Calculated properties

- vapor-phase ligand redistribution PtCl₂(CO)₂ + Al(N(CH₃)₂)3 → Pt(N(CH₃)₂)Cl(CO)₂ + Al(N(CH₃)₂)2Cl: PBE0-D3(BJ)//ωB97X-D3(BJ) (remark: not checked against measurements) ΔH_rxn at 298 K -0.4 kJ/mol
- vapor-phase ligand metathesis of SiCl(CH₃)₃ with GeH₄ giving SiHCl(CH₃)₂ and GeH₃CH₃: CCSD(T)//ωB97X-D3(BJ) (remark: not checked against measurements) ΔH_rxn at 298 K 21.9 kJ/mol
- gas-phase reaction Hf(CH3)2Cp2 + Si(OH)(OSiH3)3 → Hf(CH3)2Cp(OH) + Si(OSiH3)3(cyclo[CHCHCHCHCH]), second reactant: a molecular model of a lone silanol; surface modeled: silica: ωB97M-V//ωB97X-D3(BJ) (remark: not checked against measurements) ΔH_rxn at 298 K 102.6 kJ/mol, reaction Gibbs free energy (T = 100 °C, p = 1 bar) 95.5 kJ/mol, reaction Gibbs free energy (T = 200 °C, p = 1 bar) 93.2 kJ/mol, reaction Gibbs free energy (T = 300 °C, p = 1 bar) 90.7 kJ/mol, reaction Gibbs free energy (T = 400 °C, p = 1 bar) 88.1 kJ/mol
- vapor-phase ligand metathesis of AlH(CH₃)₂ with SiH(CH₃)₃ giving AlH₂(CH₃) and Si(CH₃)₄: CCSD(T)//ωB97X-D3(BJ) (remark: not checked against measurements) ΔH_rxn at 298 K -2.1 kJ/mol
- the gas-phase ligand exchange Mo(CH2CHCH2)4 + AlCl3 → Mo(CH2CHCH2)3Cl + Al(CH2CHCH2)Cl2: ωB97M-V//ωB97X-D3(BJ) (remark: not checked against measurements) ΔH_rxn at 298 K 68.9 kJ/mol, reaction Gibbs free energy (T = 100 °C, p = 1 bar) 43.6 kJ/mol, reaction Gibbs free energy (T = 200 °C, p = 1 bar) 37.6 kJ/mol, reaction Gibbs free energy (T = 300 °C, p = 1 bar) 31.6 kJ/mol, reaction Gibbs free energy (T = 400 °C, p = 1 bar) 25.6 kJ/mol
- oxidative addition reaction Rh(Me-amd)(CO)₂(g) + GeH₄(g) → RhH(Me-amd)(GeH₃)(CO)₂(g), Me-amd: N,N'-dimethylacetamidinate: ωB97M-V//ωB97X-D3(BJ) (remark: this method missed its lab check on transition metals' reaction enthalpies) ΔH_rxn at 298 K -17.3 kJ/mol, reaction Gibbs free energy (T = 100 °C, p = 1 bar) 34.9 kJ/mol, reaction Gibbs free energy (T = 200 °C, p = 1 bar) 49.6 kJ/mol, reaction Gibbs free energy (T = 300 °C, p = 1 bar) 64.2 kJ/mol, reaction Gibbs free energy (T = 400 °C, p = 1 bar) 78.7 kJ/mol
- the gas-phase protolysis Sn(CH3)2(OH)2 + H2O → Sn(CH3)(OH)3 + CH4: PBE0-D3(BJ)//ωB97X-D3(BJ) ΔH_rxn at 298 K -43.2 kJ/mol
- protolysis reaction NbBr₅(g) + HN(CH₃)₂(g) → Nb(N(CH₃)₂)Br₄(g) + HBr(g): ωB97M-V//ωB97X-D3(BJ) (remark: this method missed its lab check on transition metals' reaction enthalpies) ΔH_rxn at 298 K -15.4 kJ/mol, reaction Gibbs free energy (T = 100 °C, p = 1 bar) -12.4 kJ/mol, reaction Gibbs free energy (T = 200 °C, p = 1 bar) -11.4 kJ/mol, reaction Gibbs free energy (T = 300 °C, p = 1 bar) -10.6 kJ/mol, reaction Gibbs free energy (T = 400 °C, p = 1 bar) -9.9 kJ/mol
- reaction of WHF₅ with H₂ to form WH₂F₄ and HF in the gas phase: r2SCAN-D4//ωB97X-D3(BJ) (remark: the same calculation in ωB97M-V missed its lab check on transition metals' reaction enthalpies) ΔH_rxn at 298 K 99.8 kJ/mol
- the gas-phase ligand exchange MoH3Cl + AlH3 → MoH4 + AlH2Cl: PBE0-D3(BJ)//ωB97X-D3(BJ) (remark: not checked against measurements) ΔH_rxn at 298 K -4.4 kJ/mol
- gas-phase protolysis MoH2Cp2 + (CH3)3CNH2 → MoH((CH3)3CNH)Cp2 + H2: ωB97M-V//ωB97X-D3(BJ) (remark: this method missed its lab check on transition metals' reaction enthalpies) ΔH_rxn at 298 K 71.5 kJ/mol, reaction Gibbs free energy (T = 100 °C, p = 1 bar) 93.4 kJ/mol, reaction Gibbs free energy (T = 200 °C, p = 1 bar) 99.4 kJ/mol, reaction Gibbs free energy (T = 300 °C, p = 1 bar) 105.0 kJ/mol, reaction Gibbs free energy (T = 400 °C, p = 1 bar) 110.4 kJ/mol
- the gas-phase ligand exchange TaH3F2 + SiH4 → TaH4F + SiH3F: ωB97M-V//ωB97X-D3(BJ) (remark: not checked against measurements) ΔH_rxn at 298 K 106.5 kJ/mol, reaction Gibbs free energy (T = 100 °C, p = 1 bar) 96.0 kJ/mol, reaction Gibbs free energy (T = 200 °C, p = 1 bar) 93.1 kJ/mol, reaction Gibbs free energy (T = 300 °C, p = 1 bar) 90.3 kJ/mol, reaction Gibbs free energy (T = 400 °C, p = 1 bar) 87.3 kJ/mol
- vapor-phase abstraction reaction of RhH(PF₃)₄ with oxygen atoms producing Rh(PF₃)₄ and OH: PW6B95-D3(BJ)//ωB97X-D3(BJ) (remark: the same calculation in ωB97M-V missed its lab check on transition metals' reaction enthalpies) ΔH_rxn at 298 K -116.9 kJ/mol
- gas-phase ligand exchange Sc(N(CH3)2)3 + Zn(C2H5)2 → Sc(N(CH3)2)2(C2H5) + Zn(N(CH3)2)(C2H5): PW6B95-D3(BJ)//ωB97X-D3(BJ) (remark: not checked against measurements) ΔH_rxn at 298 K 75.7 kJ/mol
- the gas-phase protolysis Hf(N(CH3)2)3Cp + N2H4 → Hf(N(CH3)2)2(NH2NH)Cp + HN(CH3)2: r2SCAN-D4//ωB97X-D3(BJ) (remark: the same calculation in ωB97M-V missed its lab check on transition metals' reaction enthalpies) ΔH_rxn at 298 K -24.8 kJ/mol
- the gas-phase ligand exchange IrF6 + Ga(CH3)3 → Ir(CH3)F5 + Ga(CH3)2F: CCSD(T)//ωB97X-D3(BJ) (remark: not checked against measurements; strong spin-orbit coupling is left out) ΔH_rxn at 298 K -141.3 kJ/mol
- gas-phase protolysis Ir(EtCp)(CO)2 + CH3OH → Ir(CH3O)(CO)2 + EtCpH, EtCpH: 1-ethylcyclopentadiene: PW6B95-D3(BJ)//ωB97X-D3(BJ) (remark: the same calculation in ωB97M-V missed its lab check on transition metals' reaction enthalpies) ΔH_rxn at 298 K 161.2 kJ/mol
- vapor-phase ligand metathesis of In(CH₃)₃ with BBr₃ giving In(CH₃)₂Br and BBr₂CH₃: ωB97M-V//ωB97X-D3(BJ) (remark: not checked against measurements) ΔH_rxn at 298 K -131.4 kJ/mol, reaction Gibbs free energy (T = 100 °C, p = 1 bar) -131.9 kJ/mol, reaction Gibbs free energy (T = 200 °C, p = 1 bar) -131.8 kJ/mol, reaction Gibbs free energy (T = 300 °C, p = 1 bar) -131.7 kJ/mol, reaction Gibbs free energy (T = 400 °C, p = 1 bar) -131.5 kJ/mol
- vapor-phase ligand metathesis of RuH₂(O)F₂ with AlH₃ giving RuH₃(O)F and AlH₂F: PBE0-D3(BJ)//ωB97X-D3(BJ) (remark: not checked against measurements; a species has a lower, rearranged form) ΔH_rxn at 298 K -215.6 kJ/mol
- gas-phase addition MoOCl4 + SiH3N(CH3)2 → Mo(N(CH3)2)(SiH3O)Cl4: PW6B95-D3(BJ)//ωB97X-D3(BJ) (ωB97X-V for some structures) (remark: not checked against measurements) ΔH_rxn at 298 K -51.3 kJ/mol
- gas-phase ligand exchange Cu(P(CH3)3)(acac) + BH3 → CuH(P(CH3)3) + BH2OC(CH3)(CHC(CH3)(O)), acac: acetylacetonate: ωB97M-V//ωB97X-D3(BJ) (remark: not checked against measurements) ΔH_rxn at 298 K -56.9 kJ/mol, reaction Gibbs free energy (T = 100 °C, p = 1 bar) -56.8 kJ/mol, reaction Gibbs free energy (T = 200 °C, p = 1 bar) -57.7 kJ/mol, reaction Gibbs free energy (T = 300 °C, p = 1 bar) -58.6 kJ/mol, reaction Gibbs free energy (T = 400 °C, p = 1 bar) -59.7 kJ/mol
- protolysis AlH(CH₃)₂ + (CH₃)₂NNH₂ → AlH(CH₃N(CH₃)NH)(CH₃) + CH₄ (gas phase): CCSD(T)//ωB97X-D3(BJ) ΔH_rxn at 298 K -117.7 kJ/mol
- gas-phase oxidative addition Rh(hfac)(CO)2 + N2H4 → Rh(hfac)(NH2)2(CO)2, hfac: hexafluoroacetylacetonate: PBE0-D3(BJ)//ωB97X-D3(BJ) (remark: the same calculation in ωB97M-V missed its lab check on transition metals' reaction enthalpies; a species has a lower, rearranged form) ΔH_rxn at 298 K 34.5 kJ/mol
- gas-phase CpH elimination InCp + HI → InI + HCp: ωB97M-V//ωB97X-D3(BJ) ΔH_rxn at 298 K -43.7 kJ/mol, reaction Gibbs free energy (T = 100 °C, p = 1 bar) -51.8 kJ/mol, reaction Gibbs free energy (T = 200 °C, p = 1 bar) -53.7 kJ/mol, reaction Gibbs free energy (T = 300 °C, p = 1 bar) -55.4 kJ/mol, reaction Gibbs free energy (T = 400 °C, p = 1 bar) -57.1 kJ/mol